We ran r2SCAN on the (114) surface of tetragonal In1 Mg7 in I4/mmm (top layer In1 Mg7, then In1 Mg7) and found that its Δz of surface Mg (positive away from the slab center) is 0.05 Å and its Δz of surface In (positive away from the slab center) is 0.02 Å.